According to HSE06 ΔSCF on r2SCAN geometries, the As–vacancy complex (As_N–V_Ga) in wurtzite gallium(III) nitride (space group P63mc, hexagonal) (charge -3, atom: N with 3 Ga at 1.84 to 1.86 Å, 2.2 Å from the defect) (remark: such values missed their lab check) has a N 1s core-level shift (CLS) referenced to the ideal bulk crystal of -2.63 eV.